DFT results

Task: estimate the r2SCAN+rVV10 result for the (001) surface of ZrTiSe4 (space group P2/m) (ending in 2 Se over ZrTi).
Answer: cleavage energy 21.8 meV/Å² and tensile surface stress averaged over directions 0.0 N/m

Task: estimate the r2SCAN+rVV10 result for the (010) orthorhombic ScGeSe3 surface (space group Cmc21) (terminated by Se over Se and Ge).
Answer: cleavage energy 17.8 meV/Å² and tensile surface stress averaged over directions 0.1 N/m

Q: What does r2SCAN+rVV10 give for the (001) monoclinic CrPSe3S surface (space group C2/m) (terminated by 2 Se over Se)?
A: The cleavage energy is 18.1 meV/Å² and the tensile surface stress averaged over directions is 0.1 N/m.

Q: What does r2SCAN+rVV10 give for the (100) monoclinic InSeF surface (space group C2/m) (terminated by Se over F)?
A: The cleavage energy is 17.2 meV/Å² and the tensile surface stress averaged over directions is 0.3 N/m.

Q: What does r2SCAN+rVV10 give for the (001) surface of C9H8MnO6 (space group P21) (ending in 2 H (out of C2H3) over 2 C (out of C2H), CH, C, H (out of C2H), C2H (out of C2H3) and CHO)?
A: The cleavage energy is 20.0 meV/Å² and the tensile surface stress averaged over directions is 0.1 N/m.

Q: What does r2SCAN+rVV10 give for the (0001) 2H-molybdenum(IV) telluride surface (space group P63/mmc) (terminated by Te over Mo)?
A: The cleavage energy is 23.9 meV/Å² and the tensile surface stress averaged over directions is 0.0 N/m.

Task: estimate the r2SCAN+rVV10 result for the (100) monoclinic indium telluride chloride surface (space group P21/c) (terminated by TeCl over In).
Answer: cleavage energy 22.7 meV/Å² and tensile surface stress averaged over directions 0.1 N/m

Task: estimate the r2SCAN+rVV10 result for the (100) surface of CrNbSe5 (space group P21/m) (ending in Se over Se and Se).
Answer: cleavage energy 28.9 meV/Å² and tensile surface stress averaged over directions 0.4 N/m

Q: What does r2SCAN+rVV10 give for the (001) orthorhombic RhBi3 surface (space group Pnma) (terminated by Bi over Bi and Bi)?
A: The cleavage energy is 49.1 meV/Å² and the tensile surface stress averaged over directions is 0.5 N/m.

Task: estimate the r2SCAN+rVV10 result for the (001) surface of SnF4 (space group I4/mmm) (ending in half a plane of F over SnF2).
Answer: cleavage energy 35.9 meV/Å² and tensile surface stress averaged over directions -0.4 N/m

Task: estimate the r2SCAN+rVV10 result for the (0001) rhombohedral ScSb3Te6 surface (space group R-3m) (terminated by Te over 3 Te).
Answer: cleavage energy 19.0 meV/Å² and tensile surface stress averaged over directions 0.1 N/m

Q: What does r2SCAN+rVV10 give for the (20-1) monoclinic SbTe2Se6 surface (space group C2/m) (terminated by 3 Se over SbTe2)?
A: The cleavage energy is 21.3 meV/Å² and the tensile surface stress averaged over directions is 0.1 N/m.

Task: estimate the r2SCAN+rVV10 result for the (100) surface of IrSbSe4 (space group C2/m) (ending in Se over Se and IrSb).
Answer: cleavage energy 20.6 meV/Å² and tensile surface stress averaged over directions 0.2 N/m

Q: What does r2SCAN+rVV10 give for the (20-1) surface of V2Se3 (space group C2/m) (ending in Se over Se and Se)?
A: The cleavage energy is 22.4 meV/Å² and the tensile surface stress averaged over directions is 0.0 N/m.

Task: estimate the r2SCAN+rVV10 result for the (0001) rhombohedral stannic selenide surface (space group R-3m) (terminated by Se over Sn).
Answer: cleavage energy 16.8 meV/Å² and tensile surface stress averaged over directions 0.1 N/m

Task: estimate the r2SCAN+rVV10 result for the (100) surface of InSbS (space group C2/m) (ending in S over Sb).
Answer: cleavage energy 19.8 meV/Å² and tensile surface stress averaged over directions 0.0 N/m

Task: estimate the r2SCAN+rVV10 result for the (20-1) monoclinic Co2PdNb4Se12 surface (space group C2/m) (terminated by Se over Se and Se).
Answer: cleavage energy 23.8 meV/Å² and tensile surface stress averaged over directions 0.3 N/m

Q: What does r2SCAN+rVV10 give for the (010) PuBr3-type dysprosium trichloride surface (terminated by Cl over 2 Cl) (remark: 4f levels left out)?
A: The cleavage energy is 17.2 meV/Å² and the tensile surface stress averaged over directions is 0.1 N/m.

Task: estimate the r2SCAN+rVV10 result for the (100) surface of AgNb2PS10 (space group C2/c) (ending in S over 2 S).
Answer: cleavage energy 19.5 meV/Å² and tensile surface stress averaged over directions 0.0 N/m

Q: What does r2SCAN+rVV10 give for the (0001) surface of β-GaSe (space group P63/mmc) (ending in Se over Ga)?
A: The cleavage energy is 16.0 meV/Å² and the tensile surface stress averaged over directions is 0.1 N/m.

Q: What does r2SCAN+rVV10 give for the (001) orthorhombic germanium(II) sulfide surface (space group Pmma) (terminated by S over Ge)?
A: The cleavage energy is 10.0 meV/Å² and the tensile surface stress averaged over directions is 0.0 N/m.

Q: What does r2SCAN+U+rVV10 give for the (010) dittmarite-type NH4CoPO4·H2O surface (terminated by 2 H over N, 2 H and O)?
A: The cleavage energy is 56.3 meV/Å² and the tensile surface stress averaged over directions is 0.2 N/m.

Task: estimate the r2SCAN+rVV10 result for the (001) monoclinic Nb7S12 surface (space group C2/m) (terminated by 3 S over 3 Nb).
Answer: cleavage energy 26.4 meV/Å² and tensile surface stress averaged over directions -0.1 N/m

Q: What does r2SCAN+rVV10 give for the (001) β-iron monoselenide surface (space group P4/nmm) (terminated by Se over 2 Fe)?
A: The cleavage energy is 21.9 meV/Å² and the tensile surface stress averaged over directions is 0.1 N/m.

Q: What does r2SCAN+rVV10 give for the (001) monoclinic MgPSe2S surface (space group C2/m) (terminated by 2 Se over S)?
A: The cleavage energy is 16.0 meV/Å² and the tensile surface stress averaged over directions is 0.0 N/m.

Q: What does r2SCAN+rVV10 give for the (001) orthorhombic scandium oxide chloride surface (space group Pmmn) (terminated by Cl over Sc)?
A: The cleavage energy is 13.4 meV/Å² and the tensile surface stress averaged over directions is 0.0 N/m.

Q: What does r2SCAN+rVV10 give for a (001) slab of tetragonal V3O6(AsO4) (space group P-4m2) (terminated by 5 O over V)?
A: The cleavage energy is 25.0 meV/Å² and the tensile surface stress averaged over directions is 0.5 N/m.

Task: estimate the r2SCAN+rVV10 result for the (0001) trigonal Sb2Se surface (space group P-3m1) (terminated by Sb over Sb and Se).
Answer: cleavage energy 30.4 meV/Å² and tensile surface stress averaged over directions 1.1 N/m

Q: What does r2SCAN+rVV10 give for the (0001) surface of 1T-PtSe2 (space group P-3m1) (ending in Se over Pt)?
A: The cleavage energy is 24.6 meV/Å² and the tensile surface stress averaged over directions is 0.7 N/m.

Task: estimate the r2SCAN+rVV10 result for the (001) triclinic cupric triflate surface (space group P-1) (terminated by 2 F over F).
Answer: cleavage energy 11.0 meV/Å² and tensile surface stress averaged over directions 0.0 N/m

Q: What does r2SCAN+rVV10 give for the (0001) rhombohedral TaNS surface (space group R-3m) (terminated by S over Ta)?
A: The cleavage energy is 20.7 meV/Å² and the tensile surface stress averaged over directions is 0.0 N/m.

Q: What does r2SCAN+rVV10 give for the (100) monoclinic silicon(IV) selenide surface (space group P21/c) (terminated by Se over Se and Si)?
A: The cleavage energy is 15.3 meV/Å² and the tensile surface stress averaged over directions is 0.0 N/m.